First-principles data

Compound; Case; Method; Average Hf-O bond length to the surface before the kick [Å]; d(Cl–Hf) for the bond to the surface before the kick [Å]; ⟨d(Hf-Cl)⟩ within the group before the kick [Å]; net Bader (AIM) charge on the group in the pre-recoil state [e]; q(Hf) of the kicked atom (Bader partitioning, before recoil) [e]; Mean partial charge from Bader analysis on the hafnium attached to it before momentum transfer [e]
rearranged form of bare monoclinic HfO2(001), then modified (added HCl: 5.7 per nm²); recoil ejection of HfCl2 from the surface, HfCl2 incl. shared ligands, outward surface-normal kick, 5 Hf-O, 1 Cl-Hf surface bonds, Hf 2.20 Å below the top atom, 1.06 nm² cell, 0 K; r2SCAN; 2.11; 2.70; 2.59; 1.20; 2.60; 2.59